Computed values

orthorhombic Sc₆Rh₅Ge [No. 71], Va_Rh⁰ center (site 1 of 3), 24-atom supercell by PBEsol → density of states within about 0.4 eV of the Fermi energy 0.521 states/eV per atom
tetragonal Cs₂VF₄ [No. 139], (001) surface, 21.9-Å-thick slab by vdW-DF2 (remark: not the ground state; doubtful: the k-mesh, or the interpolation on it, may be too coarse) → magnetic moment 0.43 μB/atom
orthorhombic ordered GaP₀.₇₅As₀.₂₅ [No. 17] by r2SCAN → lattice parameter along the a axis 5.508 Å, length of lattice vector b 10.99 Å, lattice parameter c 5.507 Å
MgSc5Pt4 [P4/mmm], neutral Sc vacancy (site 2 of 3), 40-atom cell, from the pure elements by r2SCAN+SOC (remark: doubtful: it includes the strain energy of another functional's geometry) → energy of formation 1.93 eV